At the GFN1-xTB (tight binding) level, ordered Zr0.2Ti0.8N (R-3m, no. 166) shows a mean atomic volume of 9 Å^3/atom. According to EAM (force field), NiPdPtFe (Cmmm, no. 65) (+1.5% biaxial strain in the (001) plane) has a mean atomic volume of 13 Å^3/atom. According to GGA-PBEsol, ordered In0.75Ga0.25P (P-43m, no. 215) has a formation enthalpy of -0.2 eV/atom. At the SevenNet-0 (machine-learned potential) level, HfVTi2O8 (Cmmm) (+0.8% uniaxial strain along [100]) shows a strain-induced change in total energy of 0.693 meV atom⁻¹ and a longitudinal stress in uniaxial tension (+) or compression (−) of 2.472 GPa. At the GGA-PBEsol level, FeMnBa2O6 (P4/mmm, no. 123) shows a mean atomic volume of 12 Å^3/atom. At the GW (G₀W₀@PBE) level, Ga4Se3S (P3m1) shows a calculated min. direct gap of 1.863 eV. As measured, ScAlO3 (perovskite, Pnma) has a shear modulus of 140 GPa (isotropic aggregate). At the MACE-MPA-0 (machine-learned potential) level, ScAlO3 (P3m1, no. 156) shows a Hill shear modulus of 51.69 GPa, a modulus of elasticity (Hill average) of 129.5 GPa, a C11 of 293.0 GPa, a C12 of 98.28 GPa, a C13 of 20.09 GPa and a C33 of 87.15 GPa. At the GGA-PBEsol level, Hf4CN3 (Cmmm, no. 65) (+1.5% uniaxial strain along [100]) shows a mean atomic volume of 12 Å^3/atom. At the LDA level, a two-dimensional (2D) nanosheet of BiOI (bismuth oxyiodide) (+3% uniaxial strain along a shortest lattice vector) shows an average nearest-neighbor distance of 2.651 Å, a distance between the outermost atomic planes of 5.982 Å, a shortest I–neighbor distance in the first coordination shell of 3.333 Å, a longest I–X distance (X = first-shell neighbor) of 4.199 Å and an in-plane transverse strain of -1.013 %. At the r²SCAN level, GeSi4C4Sn (P3m1, no. 156) shows a mean atomic volume of 13 Å^3/atom. At the LDA level, PbSi7C8 (P3m1) (+1.5% uniaxial strain along [0001]) (remark: doubtful: the gap is so narrow that the bands may be crossed or inverted) shows a calculated band-gap energy of 0.0 eV. When ZnSe (zincblende, F-43m) is measured, the band gap is 2.7 eV (298 K). According to GW (G₀W₀@LDA), ZnSe (zinc selenide) (P4/nmm, no. 129) has a calculated min. direct gap of 2.493 eV. At the SevenNet-l3i5 (machine-learned potential) level, LiFeP2O7 (P21) (-1% uniaxial strain along [001]) (remark: not the ground state) shows a strain-induced change in total energy of 0.359 meV atom⁻¹ and a longitudinal stress in uniaxial tension (+) or compression (−) of -0.917 GPa. According to SCAN, a two-dimensional (2D) nanosheet of HfTiS2Se2 has a VBM depth below vacuum of 6.6 eV. According to MACE-MPA-0 (machine-learned potential), Fe2BSb (P21, no. 4) (+1.5% biaxial strain in the (001) plane) has a strain-induced change in total energy of 2.980 meV atom⁻¹ and a mean biaxial stress (tension positive) of 2.270 GPa. At the BLYP level, CuVCl2F (C2/m, no. 12) shows a maximum local spin moment of 2.694 μ_B. According to PET-MAD-S 1.6 (machine-learned potential), Sn3PtP2 (P1, no. 1) (-0.8% biaxial strain in the (001) plane) has a strain-induced change in total energy of 1.333 meV atom⁻¹ and a mean biaxial stress (tension positive) of -1.114 GPa. At the GGA-PBEsol level, CuPTe2 (P-4m2, no. 115) shows a formation enthalpy of 0.1 eV/atom. At the LDA level, HgI (mercurous iodide) (Fm-3m, no. 225) shows a mean density of states in a window of roughly ±0.2 eV centred on EF of 0.620 states/eV per atom and a mean Fermi speed of 6.622 10⁵ m/s. According to PW91, FePd (iron palladium) (R-3m, no. 166) has a mean atomic volume of 14 Å^3/atom. At the PET-OMat-S (machine-learned potential) level, AlIn5P6 (P3m1, no. 156) shows a Hill shear modulus of 32.93 GPa, a modulus of elasticity (Hill average) of 83.82 GPa, a C11 of 110.9 GPa, a C12 of 39.87 GPa, a C13 of 32.03 GPa and a C33 of 123.5 GPa. According to PET-OMat-S (machine-learned potential), a sheet of SnS (+3.2% uniaxial strain along a shortest lattice vector) (remark: without LO-TO splitting) has an ω_max(Γ) of 297 cm^-1. At the HSE06 level, InAlSc8N10 (P-1, no. 2) shows a calculated band-gap energy of 1.6 eV. At the r²SCAN+D3(BJ) level, ZnCuH3 (Pm-3m, no. 221) shows a DOS at EF of 0.172 states/eV per atom.